Simulation summary

With HSE06+D3(BJ), we obtain for Zr₄N₄At₃Br (#42) a calculated min. direct gap of 1.702 eV.

With MACE-MPA-0 (machine-learned potential), we obtain for FeRu₂Hf₃ (#123) an incompressibility of 184 GPa.

With LDA, we obtain for In₇As₂Bi₅ (#160) (remark: doubtful: it includes the strain energy of another functional's geometry) a formation energy of -0.01 eV/atom.

With MACE-MPA-0 (machine-learned potential), we obtain for AgNaS (#187) a cell volume per atom of 22.5 Å3/atom.

Calculations on Zn₃Pb₂S₃Se₂ (#160) with r²SCAN yield a formation energy of -0.68 eV/atom.

With HSE06, we obtain for NiB (Pnma) a mean density of states in a window of roughly ±0.2 eV centred on EF of 0.257 states/eV per atom.

With MACE-MPA-0 (machine-learned potential), we obtain for Ga₂MnBaGe (#123) an incompressibility of 55 GPa.

Calculations on Kr (P63/mmc) (at 3 GPa) with LDA (remark: without LO-TO splitting) yield a highest phonon wavenumber at q = 0 (without LO–TO splitting) of 115 cm⁻¹.

Calculations on SnNi₁₀Si (#12) with N12 (remark: doubtful) yield a cell volume per atom of 11.1 Å3/atom.

Calculations on Ni₂Ta₅ (#139) with HSE06 yield a calculated E_gap of 0.00 eV.

With r²SCAN, we obtain for CaCd2In (Fm-3m) a mean density of states in a window of roughly ±0.2 eV centred on EF of 0.338 states/eV per atom.

Calculations on PtFeCaSi₂ (#119) with HSE12 yield a lowest optical-branch frequency at the BZ center (negative for an imaginary mode) of 174.8 cm⁻¹.